compound	space group	case	theory	result
aluminum rhodium fluoride (AlRhF6)	No. 148	+3% strain along the [1-100] axis, no transverse cell relaxation	vdW-DF-C09	energy relative to the unstrained structure 3.502 meV atom⁻¹; uniaxial normal stress (compression negative) 3.489 GPa
orthorhombic CsPbBr3	Pnma	-1.2% uniaxial strain along [100]	PBEsol	energy relative to the unstrained structure 0.205 meV atom⁻¹; uniaxial normal stress (compression negative) -0.153 GPa
1T-platinum(IV) sulfide	-	(10-10) plane strained biaxially by -3%	rVV10	energy relative to the unstrained structure 12.98 meV atom⁻¹; mean in-plane normal stress in the tension-positive convention -3.804 GPa
zinc blende ZnSe	No. 216	-1.5% uniaxial strain parallel to [111]	PBEsol	energy relative to the unstrained structure 1.677 meV atom⁻¹; uniaxial normal stress (compression negative) -1.490 GPa